DFT results

a nickel monoaluminide (110)/potassium chloride (001) stack was studied in r2SCAN+rVV10 (remark: this method failed a lab check: a work of adhesion's change between two substrates), where its separation work equals 0.26 J/m^2, its effective work of adhesion min(W_sep, 2γ_metal) equals 0.26 J/m^2 and its angle of contact equals 151 degrees.
a gadolinium monosilicide contact on boron phosphide (110) was studied in r2SCAN with HSE06 band edges (remark: this method failed a lab check: a barrier's change between two contacts on one III–V crystal; this method failed a lab check: a barrier's change between two nitrides or other such compounds on Si or Ge; 4f levels left out), where its n-SBH equals 1.38 eV and its p-SBH equals 0.56 eV.
the Nb₀.₆Hf₀.₄O₂.₃/silicon interface was studied in dielectric-dependent PBE0 (remark: a learned potential made the glass; this method failed its lab check), where its calculated dielectric film band gap (Eg) equals 5.210 eV.
the crystalline Mo₃Be–zirconia interface, with 7 O/nm² at the interface was studied in r²SCAN (remark: a learned potential made the glass), where its metal work function after separation from the dielectric equals 5.197 eV and its work of separation with slabs frozen at the interface geometry equals 2.304 J/m^2.
PtGe2 on 3C-SiC(110) was studied in r2SCAN with HSE06 band edges (remark: this method failed its lab check), where its n-SBH equals 0.52 eV and its p-SBH equals 1.70 eV.
YCuS₂(100) on a copper antimony disulfide (001) substrate was studied in r2SCAN+rVV10 with HSE06 band edges, where its ΔEv (YCuS₂ relative to CuSbS₂) equals -0.36 eV and its ΔEc (YCuS₂ relative to CuSbS₂) equals 0.65 eV.
the junction between Al₀.₃₁₂₅Ga₀.₆₈₇₅Sb and In₀.₂₅Al₀.₇₅As₀.₃₁₂₅Sb₀.₆₈₇₅, coherently strained to (001)-oriented GaSb was studied in HSE06 + spin-orbit coupling, where its ΔEc (In₀.₂₅Al₀.₇₅As₀.₃₁₂₅Sb₀.₆₈₇₅ relative to Al₀.₃₁₂₅Ga₀.₆₈₇₅Sb) equals 0.100 eV, its ΔEv (Al₀.₃₁₂₅Ga₀.₆₈₇₅Sb relative to In₀.₂₅Al₀.₇₅As₀.₃₁₂₅Sb₀.₆₈₇₅) equals 0.336 eV, its calculated bandgap of Al₀.₃₁₂₅Ga₀.₆₈₇₅Sb equals 0.984 eV and its calculated bandgap of In₀.₂₅Al₀.₇₅As₀.₃₁₂₅Sb₀.₆₈₇₅ equals 1.419 eV.
a hexagonal lanthanum(0001) contact on aluminum carbide (0001) was studied in r2SCAN+rVV10 with HSE06 band edges (remark: this method failed a lab check: a barrier's change between two metals on one substrate), where its n-SBH equals 0.33 eV and its p-SBH equals 1.82 eV.
HfN(111)/GaN(0001) contact with Zn_Ga at the interface (areal density 2.85 × 10¹⁴ cm⁻²) was studied in HSE (remark: another sort of site lies lower; the cell has a built-in field; a lone dopant may differ; an idealized interface; the same calculation in r2SCAN failed its lab check on Si and Ge), where its n-type Schottky barrier height equals 1.93 eV and its barrier height for hole injection from the contact equals 1.27 eV.
the junction between Zn₀.₆₈₇₅Cd₀.₃₁₂₅S₀.₁₂₅Se₀.₈₇₅ and Zn₀.₅₆₂₅Mg₀.₄₃₇₅Se, coherently strained to (001)-oriented GaAs was studied in HSE06 + spin-orbit coupling, where its ΔEc (Zn₀.₅₆₂₅Mg₀.₄₃₇₅Se relative to Zn₀.₆₈₇₅Cd₀.₃₁₂₅S₀.₁₂₅Se₀.₈₇₅) equals 0.462 eV, its ΔEv (Zn₀.₆₈₇₅Cd₀.₃₁₂₅S₀.₁₂₅Se₀.₈₇₅ relative to Zn₀.₅₆₂₅Mg₀.₄₃₇₅Se) equals 0.344 eV, its calculated bandgap of Zn₀.₆₈₇₅Cd₀.₃₁₂₅S₀.₁₂₅Se₀.₈₇₅ equals 1.963 eV and its calculated bandgap of Zn₀.₅₆₂₅Mg₀.₄₃₇₅Se equals 2.770 eV.
Within r2SCAN+rVV10 with HSE06 band edges, a PbFI/bismuth telluride heterobilayer (remark: this method failed a lab check: barrier for holes) is found to have a ΔEv (Bi₂Te₃ relative to PbFI) of 1.362 eV.
Within r2SCAN+rVV10, a bismuth(0001)/zinc fluoride (110) stack is found to have an interfacial separation of 2.32 Å.